Task: estimate the rev-vdW-DF2 result for the step from cyclo[CCHCHCHCHCH]* and O* (initial state) to cyclo[CCCHCHCHCH]* and OH* (final state) on the Ru(10-15) facet (remark: not checked against measurements).
Answer: reaction energy E_rxn, non-interacting separate adsorbates 0.44 eV

Q: What does RPBE//r2SCAN+rVV10 give for the reaction MoO2Cl2 → MoOCl2* + O* (dissociative adsorption) on bare Mo(110) facet (cell cross-section 1.12 nm² parallel to the surface) (remark: not checked against measurements; other bonds change too)?
A: The reaction energy relative to the separated reactants is -2.93 eV.